glassy InGaZnO4, Ga atom (bonded to 5 O; 3.45 Å from the defect) at an O vacancy with one H 4.1 Å away (charge -1; as H on metal; the missing O was bonded to 2 Ga and 1 Zn; the metals nearest to the vacant site are In at 2.0 Å, In at 2.1 Å, In at 2.4 Å, Ga at 2.8 Å and Ga at 3.5 Å)
functional: r2SCAN meta-GGA
remark: not checked against measurements; a learned potential made the glass; it may ionize in a larger cell; metals trap two of the electrons, and in HSE06 such forms are almost never as stable as charge +1; without the cell's charged background, about 0.2 eV higher per unit of positive charge; with the core hole its sign may differ
initial-state Ga 1s binding-energy shift (relative to its element's mean in the defect-free film): -0.07 eV
initial-state Ga 1s binding-energy shift (relative to the same atom without the defect): -0.12 eV

(101)-oriented α-cristobalite SiO2 with a single-silanol surface concentration of 4.9 × 10¹⁴ cm⁻², O atom (in C4H13N2O3Si; bonded to O and Si) of the adsorbed product of the step O-SiH(NMe2)2* + O3 → O-Si(NMe2)2(OOOH)* (earlier: SiH(NMe2)3 binds at O-H and loses NMe2 as HNMe2), adsorbed at a surface density of 0.61 × 10¹⁴ per cm²
functional: r2SCAN on r2SCAN+rVV10 geometries
remark: the product may have lower forms
Bader charge of O (ground state): -0.81 e

amorphous InGaZnO_x (In/Ga/Zn molar ratio 1/1/2), O atom (bonded to 4 Zn; 3.10 Å from the defect) at an O vacancy holding two H (charge 0; as two H on metals; the missing O was bonded to 1 In, 1 Ga and 2 Zn; nearest metals In at 2.1 Å, Zn at 2.1 Å, Zn at 2.1 Å, Ga at 2.5 Å and Zn at 3.4 Å)
functional: r2SCAN meta-GGA
remark: such values missed their lab check; a learned potential made the glass
quadrupole coupling C_Q of ¹⁷O: -1.04 MHz
field-gradient asymmetry η: 0.12

RuAl [Pm-3m], randomly placed F atoms on Ru sites, 6.1 per 100 lattice sites, or 12% of the Ru sites
functional: DFT (PBEsol)
remark: many defects may have changed form on relaxing; not fully relaxed
density of states at the Fermi level: 0.72 states/(eV atom)

polar orthorhombic (Pca21) HfO2 with S on 1.56% of the anion sites, stress-free, Hf32O63S cell, single domain, axis 1 the long one and 3 along the polarization as counted from fluorite
functional: DFT (PBEsol)
remark: not checked against measurements
piezoelectric constant e33: -1.42 C/m²
piezoelectric constant e31: -1.50 C/m²
piezoelectric constant e32: -1.42 C/m²
piezoelectric constant e15: -0.23 C/m²
piezoelectric constant e24: 0.70 C/m²

splitting of the B–O bond of B(OH)2-OSi(OH)3 (a molecular model of borosilicate glass) on reaction with HF in water, no additional explicit H2O molecules, 1 mol/L etchant, associative route
functional: ωB97M-V/SMD//B3LYP-D4
remark: this method missed its lab check
gas-phase electronic part of the Gibbs energy barrier at 25 °C: 70.4 kJ/mol
continuum solvation part of the Gibbs energy barrier at 25 °C: -0.3 kJ/mol
zero-point part of the Gibbs energy barrier at 25 °C: -0.5 kJ/mol
thermal enthalpy part of the Gibbs energy barrier at 25 °C: -3.5 kJ/mol
entropic (-TΔS) part of the Gibbs energy barrier at 25 °C: 35.7 kJ/mol

sphalerite-structure GaN:(Be,Zr) with 16.7 at.% Be and 16.7 at.% Zr relative to all cations, fully relaxed Ga32Be8Zr8N48 supercell, one special quasi-random structure
functional: r2SCAN meta-GGA
remark: not checked against measurements
lattice constant a: 4.501 Å

alpha-alumina [R-3c], substitutional Si on the Al site (Si_Al), overall spin moment 1 μB when the defect charge is 0, 0 μB when it is -1, metastable arrangement when it is -1
functional: r2SCAN meta-GGA
remark: one charge is never the lowest (negative U)
mass-weighted displacement ΔQ between the charge states (0/-1): 1.66 amu^½ Å
largest displacement of an atom between the charge states (0/-1): 0.17 Å

m-hafnium oxide, substitutional Sr on the Hf site paired with H at an interstitial site (Sr_Hf–H_i), lowest-energy configuration for each charge state
functional: HSE06 hybrid DFT
remark: the pair may not be bound; it may have changed its form; not checked against measurements
transition level above the valence band top at -2% biaxial strain in the (001) plane (-1/-3): 4.407 eV

monoclinic zirconia [P2_1/c], substitutional Al on the Zr site paired with substitutional Ge on the Zr site (Al_Zr–Ge_Zr), charge -1, atom: O with 1 Al at 1.92 Å and 2 Zr at 2.13 to 2.17 Å, 1.9 Å from the defect
functional: PBEsol ΔSCF on r2SCAN geometries
remark: such values missed their lab check
core-level O 1s binding-energy shift (relative to the same site in the perfect crystal): -0.70 eV
core-level O 1s binding-energy shift (relative to the mean over O's sites in the perfect crystal): -0.48 eV

Ni2Al3 [P-3m1], B bound to the Ni vacancy, B adjacent to 8 Al and 3 Ni
functional: PBEsol on rescaled r2SCAN geometries
remark: not checked against measurements; the lowest interstitial has a host atom off its site, which may take a high barrier to reach; in the undisturbed crystal it would dissolve less, bind to vacancies more strongly and perhaps move faster
binding energy of interstitial B to the vacancy (positive if they attract, without zero-point energy): 1.19 eV
binding energy of interstitial B to the vacancy (positive if they attract, with zero-point energy from r2SCAN): 1.19 eV

hexagonal gallium nitride, substitutional Zn on the Ga site paired with Be at an interstitial site (Zn_Ga–Be_i), charge +1, atom: Zn with 4 N at 1.91 to 2.16 Å and 1 Be at 2.23 Å, part of the defect
functional: HSE06 ΔSCF on r2SCAN geometries
remark: such values missed their lab check, which had only other elements
core-level Zn 2p binding-energy shift (relative to Zn on Ga's site at charge -1): 1.59 eV